DFT results

With r²SCAN, we obtain for RbNaTa2O6 (Pmm2) a magnetic moment of 0.00 μB per atom.

With DFT-LDA, we obtain for tetragonal HfN2 (I4/mcm, #140) a depth of absorption at 30.4 nm by TDDFT of 5.0 nm, a depth of absorption at 58.4 nm by TDDFT of 5.9 nm, a reflectance at 30.4 nm by TDDFT of 5.85 % and a reflectance at 58.4 nm by TDDFT of 17.0 %.